| compound | symmetry | case | functional | remark | effective mass of electrons [m0] |
|---|---|---|---|---|---|
| HfSiO4 | I41md | - | DFT (r2SCAN) | - | 1.43 |
| SnGe3Si2N8 | Pm | - | DFT-PBE | - | 0.30 |
| WSSe | - | two-dimensional structure, biaxial in-plane strain ε = -2% | DFT-PBEsol | - | 0.57 |
| Si₂COS | Cc | - | DFT-PBEsol | - | 0.60 |
| SnSi₇ | P4̄3m | - | DFT-PBE | doubtful: the gap is so narrow that the bands may be inverted | 0.24 |
| CuAsF₄ | R3̄m | lattice parameters set to CuSbF₄ values | DFT-PBE | - | 1.33 |
| HfSnS₃Se | P3m1 | +2.4% uniaxial strain parallel to [11̄00] | rev-vdW-DF2 | - | 0.47 |
| Li2ZrMoO6 | R3 | at 2.5 GPa | DFT-PBEsol | doubtful | 1.44 |
| SnS2 | Fd-3m | +2.25% biaxial strain in the (001) plane, other dimensions held | DFT-PBE | - | 0.48 |
| W₄S₃Se₄Te | Cm | +1.6% uniaxial strain parallel to [010] | r2SCAN+D3(BJ) | - | 0.43 |
| W2S3Se | Cm | - | PBE+D3(BJ) | doubtful | 0.51 |
| PbCdSe₂ | Cm | - | r2SCAN+rVV10 | doubtful | 0.84 |
| In4Al4As7Sb | Pm | - | DFT-PBE | doubtful: the gap is so narrow that the bands may be inverted | 0.03 |
| alpha-TiNBr | Pmmn | +1.5% biaxial strain in the (001) plane, other dimensions held | DFT (LDA) | doubtful: the result may have an error that comes from the set-up or the analysis | 0.21 |
| SnSiO₄ | Pmmm | external pressure of 10 GPa | PBE+D3(BJ) | - | 0.27 |
| rhombohedral aluminum carbide | R3̄m | (0001) biaxial strain, ε = +4.5% | DFT (r2SCAN) | - | 0.30 |
| Mo₄SSe₇ | P3m1 | (0001) biaxial strain, ε = -1.6% | GFN1-xTB (tight binding) | doubtful: it relaxed to a cell whose proportions differ from the given one's by over 8% | 0.95 |
| PbTiO₂S | P4mm | - | DFT (r2SCAN) | doubtful | 0.94 |
| RbNaPb2Cl6 | P4/mmm | - | DFT (LDA) | - | 0.60 |
| KCu₂NbSe₄ | Ama2 | (001) biaxial strain, ε = -1.6% | DFT (r2SCAN) | doubtful | 1.48 |
| Cd3ZnSe2Te2 | Cm | -2% uniaxial strain along [001] | DFT (r2SCAN) | - | 0.10 |
| ZnLa₂O₄ | I4/mmm | under +1.12% shear between [110] and [001] | DFT-PBEsol | - | 0.57 |
| InGaAlP3 | Cm | -1% uniaxial strain along [010] | DFT-PBEsol | doubtful | 0.34 |
| Mg₂CdCaSe₄ | Cm | lattice parameters set to Mg₂CdCaS₄ values | DFT (r2SCAN) | - | 0.22 |
| BaSrHf₂O₆ | P4/mmm | - | mBJ | - | 0.57 |
| t-selenium | - | - | r2SCAN+rVV10 | - | 0.21 |
| In₂SeS | P2₁/m | - | DFT (LDA) | doubtful: the gap is so narrow that the bands may be inverted | 0.18 |
| Sn₂Ge₂SeS₂Te | P1 | - | DFT-PBE | - | 0.42 |
| MoSeTe | P6̄m2 | - | GLLB-SC | - | 0.68 |
| BaPbTi₂O₆ | Pm | - | DFT-PBE | - | 0.84 |
| AlP (aluminum phosphide) | R3̄m | lattice parameters set to GaP values | PBE+D3(BJ) | - | 0.22 |
| BaSrTi₂O₆ (BST50) | P4/mmm | (110) biaxial strain, ε = -0.5% | DFT-PBEsol | - | 0.55 |